a near-interface O vacancy complexed with 2 F atoms at o-Hf0.5Zr0.5O2(100)/a-Al2O3 (at a depth of 0.0 Å in amorphous Al2O3 from interface 1) was studied in HISS (remark: one site in one model; a lower structure may be missing; not checked against measurements), where its binding energy (positive if bound) relative to 2 free F atoms (Fermi level at mid-gap of orthorhombic Hf0.5Zr0.5O2) equals 8.31 eV.

an O vacancy with added 2 F near the interface of SiO2 on Si0.75Ge0.25(110) strained to Si (at a depth of 0.3 Å in amorphous SiO2 from interface 1) was studied in HSE06 hybrid DFT (remark: one site in one model; not checked against measurements), where its total energy gain from adding 2 free F atoms, charge state 0 throughout equals 9.58 eV, its energy released on binding 2 free F atoms, EF = E_VBM of Si0.75Ge0.25 equals 9.58 eV, its binding energy of 2 F atoms with respect to free atoms, positive for bound, Fermi level at the middle of the Si0.75Ge0.25 band gap equals 9.58 eV and its binding energy relative to 2 free F atoms (positive if bound), Fermi level at the CBM of Si0.75Ge0.25 equals 9.58 eV.